Crystal & Space group & System & Functional & Remark & Result \\
\hline
rock-salt InSe & #225 & - & DFT (r2SCAN) & - & near-Fermi-level density of states (DOS, window half-width ≈ 0.2 eV) 0.482 states/eV per atom; average Fermi velocity 8.463 10⁵ m/s \\
Co2Pt3Al5 & Cmmm & - & DFT (r2SCAN) & - & near-Fermi-level density of states (DOS, window half-width ≈ 0.2 eV) 0.310 states/eV per atom; spin polarization around the Fermi energy -0.53 %; highest spin moment of any atom 1.127 Bohr magnetons \\
VSnSe4 & - & sheet, +1% uniaxial strain in its plane, at right angles to a shortest lattice vector & DFT-PBEsol & - & near-Fermi-level density of states (DOS, window half-width ≈ 0.2 eV) 0.468 states/eV per atom; E(ε) − E(0) 0.680 meV atom⁻¹; 2D uniaxial stress σ (positive in tension) 0.640 N/m \\
orthorhombic Ru3CoNb2Ti2 & #69 & -2.25% biaxial strain in the (100) plane, other dimensions held & DFT-PBEsol & doubtful & near-Fermi-level density of states (DOS, window half-width ≈ 0.2 eV) 1.069 states/eV per atom; highest spin moment of any atom 0.000 Bohr magnetons; E(ε) − E(0) 24.49 meV atom⁻¹; average in-plane normal stress (+ tensile, − compressive) -12.40 GPa; spin polarization around the Fermi energy 21.23 % \\
trigonal Sn2Ge3Pb3 & #156 & - & LAK & doubtful & near-Fermi-level density of states (DOS, window half-width ≈ 0.2 eV) 0.183 states/eV per atom \\
MgSnO2 & Pmc21 & on the lattice of MgZnO2 & DFT-PBE & - & near-Fermi-level density of states (DOS, window half-width ≈ 0.2 eV) 0.019 states/eV per atom \\
TaRuIrCo & Pmmm & - & DFT-PBEsol & - & near-Fermi-level density of states (DOS, window half-width ≈ 0.2 eV) 0.877 states/eV per atom; average Fermi velocity 3.849 10⁵ m/s \\
Co2ZrSi2 & I4/mmm & -0.75% uniaxial strain along [110] & DFT-PBEsol & - & near-Fermi-level density of states (DOS, window half-width ≈ 0.2 eV) 0.501 states/eV per atom; E(ε) − E(0) 0.715 meV atom⁻¹; σ (uniaxial, tension positive) -2.498 GPa \\